Compound; Space group; Functional; Result
orthorhombic Bi24O41As2; P222; r²SCAN; "electron DOS effective mass 1.2 m₀; Nc at room temperature 3.3e+19 cm⁻³; splitting between the lowest and second-lowest conduction bands 0.12 eV; effective mass of a hole (m*h) 1.6 m₀; hole density-of-states effective mass 3.2 m₀; NV (300 K) 1.4e+20 cm⁻³"
cubic EuLiF3; Pm-3m; r²SCAN; "electron DOS effective mass 0.57 m₀; Nc at room temperature 1.1e+19 cm⁻³; splitting between the lowest CB and the next like-spin CB 0.00 eV; ΔE from CBM to opposite-spin CBM 0.93 eV; effective mass of a hole (m*h) 39 m₀; separation of the two highest valence bands in the VBM spin channel 0.00 eV"
YCuZrS4; Imma; r²SCAN; "electron DOS effective mass 0.21 m₀; Nc at room temperature 2.5e+18 cm⁻³; splitting between the lowest and second-lowest conduction bands 0.46 eV; effective mass of a hole (m*h) 0.57 m₀; hole density-of-states effective mass 0.70 m₀; NV (300 K) 1.5e+19 cm⁻³"
TiOF; P2/m; r2SCAN+U; "electron DOS effective mass 1.0 m₀; Nc at room temperature 2.5e+19 cm⁻³; splitting between the lowest CB and the next like-spin CB 0.66 eV; effective mass of a hole (m*h) 5.5 m₀; hole density-of-states effective mass 9.4 m₀; NV (300 K) 7.2e+20 cm⁻³"
tetragonal ZnLiCsS2; I-4m2; r²SCAN; "electron DOS effective mass 0.30 m₀; Nc at room temperature 4.1e+18 cm⁻³; splitting between the lowest and second-lowest conduction bands 0.83 eV; effective mass of a hole (m*h) 2.0 m₀; hole density-of-states effective mass 3.6 m₀; NV (300 K) 1.7e+20 cm⁻³"
rhombohedral RhGeTe3; R-3; r2SCAN+rVV10; "electron DOS effective mass 1.1 m₀; Nc at room temperature 2.8e+19 cm⁻³; splitting between the lowest and second-lowest conduction bands 0.85 eV; effective mass of a hole (m*h) 1.0 m₀; hole density-of-states effective mass 2.4 m₀; NV (300 K) 9.3e+19 cm⁻³"
monoclinic VRb2I5; Cm; r2SCAN+U+rVV10; "electron DOS effective mass 14 m₀; Nc at room temperature 1.3e+21 cm⁻³; splitting between the lowest CB and the next like-spin CB 0.25 eV; effective mass of a hole (m*h) 1.2 m₀; hole density-of-states effective mass 2.0 m₀; NV (300 K) 7.1e+19 cm⁻³"
trigonal silver(I) dicyanamide (AgC2N3); P3121; r2SCAN+rVV10; "electron DOS effective mass 1.3 m₀; Nc at room temperature 3.7e+19 cm⁻³; splitting between the lowest and second-lowest conduction bands 0.38 eV; effective mass of a hole (m*h) 4.5 m₀; hole density-of-states effective mass 8.9 m₀; NV (300 K) 6.6e+20 cm⁻³"